Calculations on an Ag_Ge center in Heusler FeCo2Ge (1 in every 8 substituted) with PBEsol+DMFT yield a maximum long-time d-shell magnetic moment in the paramagnetic phase of 2.594 μB and a maximum short-time (τ = 0) d-shell moment of 2.779 μB.
With PBEsol+DMFT, we obtain for Cr1 Fe4 Rh1 (space group F-43m) a maximum long-time d-shell magnetic moment in the paramagnetic phase of 1.431 μB and a maximum short-time (τ = 0) d-shell moment of 2.636 μB.